Computed values

According to r²SCAN+SOC, the Zr-Nb-Bi compound Zr3NbBi (C2/m) has a density of electronic states g(E) within roughly 0.2 eV on either side of the Fermi level of 0.798 states/eV per atom. At the PET-OMat-S (machine-learned potential) level, the Ti-Al compound TiAl2 (Pmmn) shows a formation enthalpy of -0.2 eV per atom. According to vdW-DF-cx, the (010) surface plane of titanium indium nitride Ti3InN (C2/m) (t_film = 8.3 Å) has a density of electronic states g(E) within roughly 0.2 eV on either side of the Fermi level of 0.964 states/eV per atom. According to rMS-RPBEl, Se substituting for N (5-fold site) in Ta4N5 (I4/m) (1 in 20) has a density of electronic states g(E) within roughly 0.4 eV on either side of the Fermi level of 0.199 states/eV per atom. According to DFT-PBEsol, the gold indium antimonide Au2InSb (Pm) has a density of electronic states g(E) within roughly 0.4 eV on either side of the Fermi level of 0.404 states/eV per atom. According to r²SCAN+SOC, the (10-10) surface of Au2Cu3In (P-62m) (4.2 Å film) (remark: doubtful: it includes the strain energy of another functional's geometry) has a surface energy per unit area of 1.2 J/m2. According to DFT-r2SCAN, Te substituting for As (site 2 of 2) in Ga3As2Sb (P31m) (1 in 12) has a unit-cell edge length a of 7.183 Å, a length of lattice vector c of 6.783 Å, an average distance from the impurity site to the 4 nearest atoms of 2.741 Å and a ΔV/V (per-atom volumes) of 2.338 %. At the PET-OMat-S (machine-learned potential) level, the (010) surface plane of scandium vanadium oxide ScVO4 (P2/c) (t_film = 5.2 Å) shows a surface energy per unit area of 0.2 J/m2. According to r²SCAN+rVV10, the (110) surface plane of Hf-Ti-Mn-Rh compound HfTiMnRh (P4mm) (t_film = 8.7 Å) (remark: doubtful) has a density of electronic states g(E) within roughly 0.2 eV on either side of the Fermi level of 0.574 states/eV per atom, a spin polarisation near the Fermi level of -31.40 % and a max. atomic spin moment ms of 3.450 Bohr magnetons. At the SevenNet-0 (machine-learned potential) level, the scandium zirconium selenide ScZrSe3 (P-6c2) shows an incompressibility of 29 GPa. At the DFT-HSE06 level, the indium lead bromide In2PbBr6 (R3) shows a calculated maximum bandgap in the neighbourhood of the Fermi energy of 2.989 eV and a calculated E_LUMO − E_HOMO of 2.989 eV. At the DFT-PBEsol level, Sn substituting for In in La3RhIn3Si2 (P31m) (1 in 9) shows a substitution energy of -0.1 eV. According to DFT-HSE06, the (110) surface plane of Mn-Ir-Co-Al compound MnIrCoAl (F-43m) (t_film = 10.3 Å) (remark: doubtful: it includes the strain energy of another functional's geometry) has a surface energy per unit area of 1.9 J/m2. At the DFT-HSE06 level, the titanium palladium sulfide Ti4PdS8 (I-4m2) shows a calculated E_LUMO − E_HOMO of 0.098 eV. At the DFT (LDA) level, the barium vanadium oxide Ba5V5O14 (P-3m1) shows a density of electronic states g(E) within roughly 0.4 eV on either side of the Fermi level of 0.430 states/eV per atom, a spin polarisation near the Fermi level of 30.68 % and a max. atomic spin moment ms of 1.581 Bohr magnetons. At the MACE-MPA-0 (machine-learned potential) level, ZnInNO(100) surface (Pca21) (t_film = 11.7 Å) shows a surface energy per unit area of 1.1 J/m2.